Computed values

gaseous LaCl2(NEt2), name: dichloro(diethylamido)lanthanum
functional: ωB97M-V//ωB97X-D3(BJ)
N 2p AO contribution to the ionized MO (vertical ionization): 67 %
H 1s AO contribution to the ionized MO (vertical ionization): 13 %
La 5d AO contribution to the ionized MO (vertical ionization): 9 %
C 2p AO contribution to the ionized MO (vertical ionization): 6 %
rms radius of the orbital vacated by ionization without geometry relaxation: 1.6 Å

gaseous Si(GeH3)(NMe2)3, name: tris(dimethylamino)(germyl)silane
functional: ωB97M-V//ωB97X-D3(BJ)
N 2p AO contribution to the ionized MO (vertical ionization): 62 %
H 1s AO contribution to the ionized MO (vertical ionization): 16 %
Ge 4p AO contribution to the ionized MO (vertical ionization): 11 %
rms radius of the orbital vacated by ionization without geometry relaxation: 2.4 Å